{"formula": "Ti₃NbAl₄", "sg": "C2", "xc": "MACE-MPA-0 (machine-learned potential)", "ΔE_f [eV/atom]": -0.34}
{"formula": "TiPtS2Se2", "sg": "Cm", "xc": "rev-vdW-DF2", "ΔE_f [eV/atom]": -0.83}
{"formula": "Sc3Ir2In3", "sg": "P-62m", "case": "on the lattice of Ti3Ir2In3", "xc": "HSE06", "density of states within about 0.2 eV of the Fermi energy [states/eV per atom]": 0.558}
{"formula": "Cd3HgSTe3", "sg": "Pm", "xc": "GW (G₀W₀@HSE06)", "theoretical energy gap [eV]": 1.03}
{"formula": "V₂CuGa", "sg": "Pmmm", "xc": "PET-MAD-S 1.6 (machine-learned potential)", "ΔE_f [eV/atom]": -0.12}
{"formula": "MgCd₃O₄", "sg": "P-43m", "case": "uniaxially strained by -1.5% along [110]", "xc": "PBEsol", "lowest optical phonon frequency at Γ (imaginary shown as negative) [1/cm]": 74.68}
{"formula": "BaCo₂GeP", "sg": "I4mm", "xc": "PBEsol", "ΔE_f [eV/atom]": -0.70}
{"formula": "Cu₃Sn₂", "sg": "C2/m", "xc": "r2SCAN", "density of states within about 0.2 eV of the Fermi energy [states/eV per atom]": 0.297, "ħω_p (directional average) [eV]": 7.715, "directionally averaged resistivity–mean free path product [10⁻¹⁶ Ω m²]": 9.886}
{"formula": "ScPdAg", "sg": "P6₃/mmc", "xc": "r2SCAN", "density ρ [g/cm^3]": 8.114, "mean nearest-neighbour (NN) spacing [Å]": 2.733, "a-axis lattice constant [Å]": 4.703, "c-axis length [Å]": 5.539, "average Ag-site bond length (12 nearest neighbors) [Å]": 3.002}
{"formula": "Sc₄NO₃", "sg": "Pm-3m", "xc": "SevenNet-0 (machine-learned potential)", "VRH shear modulus G [GPa]": 68.60, "Hill-averaged Young's modulus [GPa]": 183.3, "c11 [GPa]": 336.7, "c12 [GPa]": 110.8, "c44 [GPa]": 48.55, "Poisson's ratio (Voigt–Reuss–Hill average)": 0.336}
{"formula": "Hf₂Ti₂O", "sg": "P4/mmm", "case": "uniaxially strained by +2% along [110]", "xc": "rSCAN", "volume [Å3/atom]": 16.2}
{"formula": "Gd₃ZrO", "sg": "P-4m2", "case": "uniaxially strained by -4.5% along [001]", "xc": "r2SCAN", "net magnetic moment μ [μB per atom]": 0.00}
{"formula": "Rb₄Na₂PAs", "sg": "P-6m2", "xc": "HSE06", "volume [Å3/atom]": 35.3}
{"formula": "KSrRhH₆", "sg": "F-43m", "case": "+3% isotropic strain within the (110) plane", "xc": "PBEsol", "elastic strain energy [meV/atom]": 4.550, "mean in-plane stress (negative in compression) [GPa]": 1.872}
{"formula": "SnSi6C", "sg": "P-42m", "case": "-1.2% biaxial strain in the (001) plane", "xc": "HSEsol", "remark": "doubtful: so small a gap may close between the k-points", "theoretical energy gap [eV]": 0.06}
{"formula": "L12 Pd₃Cu", "xc": "r2SCAN", "density of states within about 0.4 eV of the Fermi energy [states/eV per atom]": 0.912}